| Compound | Case | Theory | Result |
|---|---|---|---|
| [CeF4(OH)(H2O)]²⁻ dianion in the aqueous phase | S = 1/2 state in an octahedral environment | ωB97M-V/SMD//B3LYP-D4 with no outer waters | intrinsic atomic orbital charge on Ce 1.24 e; mean intrinsic atomic orbital charge per F ligand -0.68 e; intrinsic atomic orbital charge on the water ligand 0.11 e; intrinsic atomic orbital charge on the hydroxide ligand -0.62 e; intrinsic atomic orbital charge on the most positive H 0.421 e; spin population on Ce 1.02 |
| CeF3(OH)⁻ (aq) | tetrahedral, doublet | ωB97M-V/SMD//B3LYP-D4 with no outer waters | intrinsic atomic orbital charge on Ce 1.51 e; mean intrinsic atomic orbital charge per F ligand -0.64 e; intrinsic atomic orbital charge on the hydroxide ligand -0.59 e; intrinsic atomic orbital charge on the most positive H 0.364 e; spin population on Ce 1.01 |